[r2SCAN+rVV10] a-GeSe2, reaction Ge-Se + H2O → Ge-OH + H-Se of one molecule with one Ge-Se bond, single 2.41 Å bond picked for low TS energy, attacked Ge 4-fold coordinated by Se, leaving Se 2-fold coordinated by Ge, bond angle at that Se 108° (remark: a learned potential made the glass; the highest of 2 saddles): zero-point correction to ETS, with the free gas and the empty glass as reference = 0.07 eV